First-principles data

We ran DFT (LDA) on Ni5Co6Ir(001) in Immm, No. 71 (film 10.4 angstroms in thickness) (remark: doubtful: it includes the strain energy of another functional's geometry) and found that its γ_surf is 3.4 J/m².

When a nanosheet of AgHS in Aem2, No. 39 (1-layer) is calculated with HSE06+D3, the computed direct band gap is 3.742 eV and the hole conductivity effective mass (directional harmonic mean) is 0.492 mₑ.

We ran DFT (LDA) on a neutral Se vacancy (V_Se) (site 2 of 6) in a sheet of WZrPdSe6 (27-atom host supercell, chemical potentials taken from the elemental phases) (remark: doubtful: it includes the strain energy of another functional's geometry) and found that its formation energy E_f is 1.9 eV.

When PtRhSr4(001) in C2/c, No. 15 (film 11.1 angstroms in thickness) is calculated with vdW-DF2, the D(E) averaged from about 0.2 eV below to about 0.2 eV above EF is 0.555 states/eV per atom.

When Sb on the Ge site (Sb_Ge) (site 1 of 3) in ordered Ge0.75Si0.25 in Pmma, No. 51 (1 in every 24 substituted) is calculated with PET-MAD-S 1.6 (machine-learned potential), the ΔE_sub is 0.7 eV.

When MgCdSSe in Pmc21 is calculated with MACE-MPA-0 (machine-learned potential), the B0 is 46 GPa.

We ran HISS on the (010) surface plane of dicobalt diphosphate (Co2P2O7) in P2_1/c, No. 14 (film 9.7 angstroms in thickness) (remark: not the ground state) and found that its electron affinity χ is 2.6 eV.

When the (11-20) surface plane of dilithium peroxide (LiO) in P-6m2, No. 187 (film 7.8 angstroms in thickness) is calculated with hybrid DFT (HSE06), the nearest-neighbor distance averaged over all atoms is 1.711 Å, the separation of the film's two opposite outermost atomic planes is 6.053 Å and the minimum atomic pair distance r_min is 1.477 Å.

We ran DFT (r2SCAN) on a neutral Fe vacancy (site 4 of 5) in Fe8Pt3Ni in Pmmm (48-atom cell, from the pure elements) and found that its formation energy E_f is 1.7 eV.

When As on the P site (As_P) (6-fold site) in Al2Ca3P4 in C2/c, No. 15 (1 in every 16 substituted) is calculated with r2SCAN+rVV10, the ΔE_sub is 0.2 eV.

We ran hybrid DFT (HSE06) on a neutral Se vacancy (V_Se) in copper selenophosphate (Cu3PSe4) in P-43m, No. 215 (supercell of 32 atoms) and found that its D(E) averaged from about 0.4 eV below to about 0.4 eV above EF is 0.127 states/eV per atom.

When Ga2AlInP3As in Cm is calculated with GFN1-xTB (tight binding), the B0 is 70 GPa.